First-principles data

HSE06 run on In6 O12 W1 [R-3], (0001)-oriented surface, terminated by 3 O over 3 O and 3 In, from the bulk band edges finished: ionization energy = 8.1 eV
r²SCAN run on 4H-SiC [P63mc], boron–vacancy defect pair (B_Si–V_Si) (remark: B_Si–v_Si(+1) can rearrange into a lower defect; B_Si–v_Si(0) can rearrange into a lower defect; B_Si–v_Si can rearrange into a lower defect; at or just beyond a band edge in HSE06) finished: transition level above valence band (+1/0) = -0.28 eV
HSE06 run on X2 phase Y2SiO5, zirconium on the yttrium site, frac. coords [0.14, 0.12, 0.84], Wyckoff symbol 8f finished: emission width at 300 K (hole capture at charge 0) = 0.75 eV
r²SCAN run on Al1 Au3 Mg2 [Cmmm], (110)-oriented surface, terminated by half a plane of Au over Mg, Au and Al finished: work function = 4.0 eV
HSE06 run on Fe3 Ge2 V2 [R3m], (10-11)-oriented surface, terminated by V over Fe, Ge, Fe, V and Fe, from the bulk band edges finished: ionization energy = 4.2 eV
HSE06 run on CuAu-I ordered In0.5Ga0.5As [P-4m2], beryllium–vacancy defect pair (Be_Ga–V_Ga), atomically ordered alloy (remark: Be_Ga–v_Ga(0) can rearrange into a lower defect; the host may rearrange around Be_Ga–v_Ga(0); Be_Ga–v_Ga can rearrange into a lower defect) finished: net spin moment (charge 0) = 0 μB
HSE06 run on Ca3 O7 Zr2 [Cmcm], (311)-oriented surface, terminated by half a plane of O over 2 Ca, half a plane of O and O, from the bulk band edges finished: electron affinity = 1.2 eV
r2SCAN with HSE06 band edges run on ZnInAlO4 [Cmcm], Sn on In's site finished: transition level above valence band (+1/0) = 3.30 eV, transition level below conduction band (+1/0) = 0.03 eV
r²SCAN run on Bi1 Mn1 O3 [Pnma] finished: states at Fermi level with spin-orbit coupling = 0.15 per eV per atom
r2SCAN+rVV10 with HSE06 band edges run on ordered SrSe0.25S0.75 [C2/m], antisite selenium on the sulfur sublattice, 2d site at (0, 0.5, 0.5) finished: transition level above valence band (+1/0) = 0.01 eV, transition level below conduction band (+1/0) = 3.27 eV
r2SCAN with HSE06 band edges run on Ga2 O4 Sr1 [P21], fluorine on the oxygen site, Wyckoff site 2a, (x, y, z) = (0.09, 0.48, 0.73), atomic chemical potentials minimizing the defect formation energy (remark: further charges may be stable) finished: formation energy with Fermi level in mid gap = 0.16 eV
r2SCAN+rVV10 run on Bi1 In1 S5 Sn2 [Cmc21] finished: layer ionisation energy = 5.57 eV, layer electron affinity = 3.73 eV, layer thickness between outermost nuclei = 12.23 Å, layer spacing in the crystal = 8.82 Å, shortest contact between layers = 3.36 Å
r2SCAN with HSE06 band edges run on c-BAs, nitrogen on the arsenic site, at the allowed chemical potentials that minimize its formation energy finished: formation energy with Fermi level in mid gap = 3.86 eV
r2SCAN with HSE06 band edges run on RbTmO2 [R-3m], interstitial O, in the growth that favours it most finished: formation energy with Fermi level in mid gap = 2.27 eV
HSE06 run on BiCoSeO6 [P-31c], (10-10) surface, ending in Co (out of CoSe) over half a plane of O, half a plane of O, Se (out of CoSe) and Bi2O4, from the bulk band edges finished: ionization energy = 7.1 eV
r2SCAN with HSE06 band edges run on pyrochlore-type Sc2Si2O7, interstitial oxygen (remark: further charges may be stable) finished: unpaired electrons (charge 0) = 0.00, unpaired electrons (charge -1) = 1, unpaired electrons (charge -2) = 0.00
r2SCAN+rVV10 run on S2 W1 [P-6m2], (0001)-oriented surface, terminated by S over W, S, S, W, S and S finished: cleavage energy = 16.2 meV/Å², tensile surface stress averaged over directions = 0.0 N/m
r2SCAN+rVV10 with HSE06 band edges run on Rb2 S4 Sr1 Th1 [P2/m], yttrium on the thorium site finished: unpaired electrons (charge +1) = 0.00, unpaired electrons (charge 0) = 1, unpaired electrons (charge -1) = 0.00
r2SCAN+rVV10 with HSE06 band edges run on tetradymite-type Bi2Te2Se, antisite tellurium on the selenium sublattice, at the allowed chemical potentials that minimize its formation energy finished: formation energy with Fermi level at valence band top (charge 0) = 0.15 eV
r²SCAN run on BaCe2ZnS5 [I4/mcm], (101) surface, ending in half a plane of S over S and Ce finished: surface energy = 0.7 J/m2
r2SCAN+rVV10 with HSE06 band edges run on C3H12NNaO8P2 [P-1], chlorine on the oxygen site, Wyckoff position 2i (0.36, 0.3, 0.97), chemical potentials set by the decomposition products finished: formation energy with Fermi level at valence band top (charge +1) = -2.00 eV, formation energy with Fermi level at valence band top (charge -1) = 4.42 eV
r2SCAN with HSE06 band edges run on ilmenite-type LiNbO3, titanium on the niobium site finished: zero phonon line (electron capture at charge 0) = 4.34 eV, relaxation energy (electron capture at charge 0) = 1.38 eV, mean phonon energy (electron capture at charge 0) = 60 meV, lower bound on the Huang Rhys factor (electron capture at charge 0) = 22.9, classical barrier to nonradiative capture (electron capture at charge 0) = 1.59 eV, emission peak if radiative (electron capture at charge 0) = 2.96 eV
r2SCAN with HSE06 band edges run on Ba3 C3 Ir1 N3 [P63/m] (remark: only lower bounds) finished: p type limit above valence band = -0.17 eV
r²SCAN run on Zn0.625Mg0.375GeAs2 [I-42d], disordered solid solution finished: volume = 23 Å³/atom